Simulation summary

Task: estimate the HSE06 ΔSCF on r²SCAN+rVV10 geometries result for a Hf atom (in C3H8HfN; bonded to N, and to 3 O of the surface) of the adsorbed product of the step O-H* + (O)2Hf(NEtMe)2* → (O)3Hf(NEtMe)* + HNEtMe (earlier: Hf(NEtMe)4 binds at O-H and loses NEtMe as HNEtMe, then the grafted group loses NEtMe as HNEtMe to another O-H) on hydroxylated m-HfO2(-111) slab with 2.3 singly coordinated and 2.3 bridge-bonded OH groups per nm² of surface (at a coverage of 0.76/nm²) (remark: not checked against measurements; the product may have lower forms; less sure for a transition metal in a compound).
Answer: Hf 4f7/2 binding energy shift relative to Hf bonded to 4 N in gas-phase Hf(NEtMe)4 0.74 eV